Calculated properties

insertion reaction RhCl(CO)2 + SiHCl → Rh(SiHCl2)(CO)2 in the gas phase; CCSD(T)//ωB97X-D3(BJ) (remark: the same calculation in ωB97M-V missed its lab check on transition metals' reaction enthalpies; an atom bridges the metal and another atom in the product); reaction enthalpy ΔHr (298 K): -271.5 kJ mol⁻¹
gas-phase reaction Ru(chd)(CO)2 + cyclo[NHSiH2NHSiH2] → RuH(cyclo[NSiH2NHSiH2])(chd)(CO)2, second reactant: a molecular model of a silazane ring of two Si; surface modeled: silicon nitride; chd: 1,3-cyclohexadiene; PW6B95-D3(BJ)//ωB97X-D3(BJ) (remark: not checked against measurements; the pair has a much lower bound form, so the molecule may stay on the site instead; a structure keeps a stray imaginary mode); reaction enthalpy ΔHr (298 K): 25.0 kJ mol⁻¹